Q: What does HSE06 at r2SCAN's lattice give for the O$_\text{i}$–S$_\text{C}$ center in 4H-silicon carbide (4H polytype, charge 0, Cs symmetry) (remark: the structure may be metastable in r2SCAN)?
A: The mean separation of the defect's oxygen atom from 3 neighbouring silicon atoms is 1.743 Å.